Compound & Symmetry & Theory & Cell volume per atom [Å3/atom] \\
\hline
Hf3ZrC2N2 & P-6m2 & SevenNet-l3i5 (machine-learned potential) & 12.4 \\
As3Ga2In2P & P3m1 & HSE & 25.0 \\